Task: estimate the result of a collision-limit estimate on ωB97M(2)//PBE0-D3(BJ) for the gas-phase reaction Mo(CO)5(CNMe) → Mo(CO)4(CNMe) + CO (CNMe: methyl isocyanide) (remark: not checked against measurements).
Answer: log10 of the upper limit to the high-pressure-limit rate constant (s⁻¹) at 200 °C 0.2, log10 of the upper limit to the high-pressure-limit rate constant (s⁻¹) at 300 °C 3.4 and log10 of the upper limit to the high-pressure-limit rate constant (s⁻¹) at 400 °C 5.6

Q: What does a collision-limit estimate on ωB97M-V//PBE0-D3(BJ) give for the gas-phase reaction Rh(iPr-amd)(chd) → Rh(iPr-amd) + chd (chd: 1,3-cyclohexadiene, iPr-amd: N,N'-diisopropylacetamidinato) (remark: not checked against measurements; unsure, as CCSD(T) disagrees; a ground state's spin is unsure)?
A: The log10 of the upper limit to the high-pressure-limit rate constant (s⁻¹) at 400 °C is -2.2.

Task: estimate the result of a collision-limit estimate on PBE0-D3(BJ) for the gas-phase reaction Ta(NMe2)5 → Ta(NMe2)4 + NMe2 (remark: not checked against measurements).
Answer: log10 of the upper limit to the high-pressure-limit rate constant (s⁻¹) at 400 °C 0.2

Task: estimate the result of a collision-limit estimate on ωB97M-V//PBE0-D3(BJ) for the gas-phase reaction LaCp2(OtBu) → LaCp2 + OtBu (remark: not checked against measurements).
Answer: log10 of the upper limit to the high-pressure-limit rate constant (s⁻¹) at 200 °C -34.6, log10 of the upper limit to the high-pressure-limit rate constant (s⁻¹) at 300 °C -25.1 and log10 of the upper limit to the high-pressure-limit rate constant (s⁻¹) at 400 °C -18.5